hexagonal La2O3, substitutional cobalt on the lanthanum site (Co_La), charge -1, spin 3/2, about C3v symmetry, nucleus: La with 8 O at 2.35 to 3.24 Å, 5.32 Å from the atom with the most spin
functional: PBEsol on HSE06 geometries
remark: hardly checked against measurements for such a metal; the isotropic part lacks core polarization
isotropic part of the ¹³⁹La hyperfine tensor: 2.10 MHz
axial component T of the ¹³⁹La A-tensor (A∥ = a_iso + 2T): 0.52 MHz